DFT results

Task: estimate the r2SCAN result for TiTaAl (space group P6$_3$/mmc).
Answer: rate of change of the top mode's frequency with pressure 3.2 cm-1/GPa, −d ln ω$_{max}$/d ln V 1.38, minimum Grüneisen coefficient of vibrational modes with wavenumbers of at least 50 cm-1 1.2 and K 156 GPa

Task: estimate the r2SCAN result for Zr3ZnN (space group Cmcm).
Answer: ħω_p 3.3 eV, ⟨v_F²⟩^(1/2) 0.32 ×10⁶ m/s, ħω_ln 17 meV, Allen–Dynes root-mean-square phonon frequency ω$_2$ 22 meV, Eliashberg function moment 2∫ω α²F(ω) dω 250 meV² and phonon energy at 50% of the integrated e-ph coupling strength λ 17 meV

Q: What does HSE06 + SOC give for hole carriers in potassium diuranate (space group P2$_1$/c)?
A: The Seebeck coefficient (1e+18 cm⁻³ doping, 900 K) is 763 μV/K, the Seebeck coefficient (1e+19 cm⁻³ doping, 900 K) is 565 μV/K, the Seebeck coefficient (1e+20 cm⁻³ doping, 900 K) is 367 μV/K and the Seebeck coefficient (1e+21 cm⁻³ doping, 900 K) is 171 μV/K.

Task: estimate the HSE06 result for Ba$_2$Y$_3$Si$_2$O$_8$F$_5$ (space group Pba2).
Answer: electronic part of the relative permittivity (ε$_{el}$) 2.78, refr. index 1.67, Δn 0.033, electronic zero-frequency reflectivity R(0) 0.063 and α$_{el}$ 25.4 Å³ per formula unit

Q: What does r²SCAN+rVV10 give for zinc tetracyanoborate (space group P$\bar{3}$m1) (remark: without LO-TO splitting)?
A: The highest phonon wavenumber at q = 0 (without LO–TO splitting) is 2345 1/cm.

Task: estimate the r²SCAN+rVV10 result for defect chalcopyrite mercury gallium telluride (at a temperature of 600 K).
Answer: percentage ratio of third-order to harmonic forces under classical thermal sampling 29, percentage share of four-phonon interactions in the scattering of heat-conducting phonons 21 and off-diagonal contribution to lattice thermal conductivity in percent 8

Q: What does r²SCAN+rVV10 and r²SCAN give for In$_2$SiF$_6$ (space group Fmmm)?
A: The wavenumber of the most intense Raman band is 121 1/cm, the area % of the strongest Raman peak is 68, the differential Raman cross section per unit volume of the strongest line is 460 ×10⁻⁹ per cm per sr, the Raman efficiency (total) is 680 ×10⁻⁹ per cm per sr and the average electronic dielectric constant is 3.32.

Task: estimate the r²SCAN+U result for FeVF$_6$ (space group R$\bar{3}$) (at a temperature of 600 K).
Answer: median mean free path of heat carriers 6.2 nm, median group speed of heat-conducting phonon modes 3.2 km s⁻¹ and median relaxation time of heat-carrying phonons 2.0 ps

Q: What does r²SCAN + SOC give for hole carriers in K$_2$LiVO$_4$ (space group C2/m) (remark: The holes are so heavy that they may hop rather than move in bands, which the calculation assumes)?
A: The max. power factor/τ (T = 300 K) is 5.7 ×10¹⁰ W/(m K² s), the max. power factor/τ (T = 600 K) is 9.6 ×10¹⁰ W/(m K² s) and the max. power factor/τ (T = 900 K) is 11 ×10¹⁰ W/(m K² s).

Task: estimate the r2SCAN result for BaGaAlO4 (space group C2).
Answer: Ba phonon band center 91 1/cm, Ga phonon band center 258 1/cm, Al phonon band center 488 1/cm and O phonon band center 441 1/cm

Task: estimate the r2SCAN result for BaCu$_2$O$_2$ (space group I4$_1$/amd).
Answer: average electronic dielectric constant 5.50, average static dielectric constant 14.9, average polar optical phonon energy ħω_po 25 meV and mean phonon energy 30 meV

Task: estimate the r²SCAN+rVV10 result for Mg$_4$Te$_3$S (space group Pmm2) (at a temperature of 300 K).
Answer: κ$_L$,a 9.5 W m⁻¹ K⁻¹, phonon thermal conductivity along b 7.2 W m⁻¹ K⁻¹ and κ$_L$ along c 7.0 W m⁻¹ K⁻¹

Task: estimate the r²SCAN + SOC result for hole carriers in Ba$_3$Hf$_2$TiO$_9$ (space group P$\bar{3}$m1).
Answer: Seebeck coefficient (1e+18 cm⁻³ doping, 600 K) 815 μV/K, Seebeck coefficient (1e+19 cm⁻³ doping, 600 K) 617 μV/K, Seebeck coefficient (1e+20 cm⁻³ doping, 600 K) 419 μV/K and Seebeck coefficient (1e+21 cm⁻³ doping, 600 K) 222 μV/K

Task: estimate the r2SCAN result for Gd$_2$SiO$_4$Te (space group Pbcm).
Answer: √⟨u²⟩ per Cartesian component for Gd at 298 K 0.078 Å, √⟨u²⟩ per Cartesian component for Si at 298 K 0.063 Å, √⟨u²⟩ per Cartesian component for O at 298 K 0.080 Å and √⟨u²⟩ per Cartesian component for Te at 298 K 0.084 Å

Q: What does r2SCAN give for the Pb 4f core level of PbSnTe2 (space group P4/mmm) (reference: lead, in space group 225)?
A: The core-level-to-VBM binding energy difference is 137.74 eV, the binding energy shift ΔE$_B$ is 0.84 eV, the initial-state BE shift is 0.39 eV and the BE shift due to core-hole screening is 0.44 eV.

Q: What does r2SCAN give for Ba$_3$Sc$_2$O$_5$Se (space group P4/mmm) (at a temperature of 600 K)?
A: The median group velocity of heat-carrying phonons along the direction of highest thermal conductivity is 2.1 km s⁻¹ and the median phonon scattering time for heat-carrying modes in the direction of best heat conduction is 1.9 ps.